DFT results

NiO3Pd (R-3) | r2SCAN+U | rigidity modulus 84.6 GPa | Young modulus 222 GPa | Poisson's ratio ν 0.31 | density ρ 6.86 g/cm^3 | bulk modulus under hydrostatic loading 199 GPa | universal anisotropy index A^U 0.24